DFT results

1. Pb4ZrTi3O12 (PZT 25/75) (space group I4mm), temperature: 300, bands: hse06, carriers: holes, doping: 19: AMSET (r2SCAN's bands fitted to HSE06's, with spin-orbit coupling) mobility of holes at 300 K by AMSET 36 cm²/(V s), mobility of holes at 300 K by AMSET along the second-best axis 43 cm²/(V s), share of polar phonons in the pure crystal's scattering of holes at 300 K 77 %, rate at which polar phonons scatter holes in the pure crystal at 300 K 62.2 per ps, mobility with 10¹⁹ holes per cm³ at 300 K by AMSET 68 cm²/(V s), conductivity with 10¹⁹ holes per cm³ at 300 K by AMSET 108 S/cm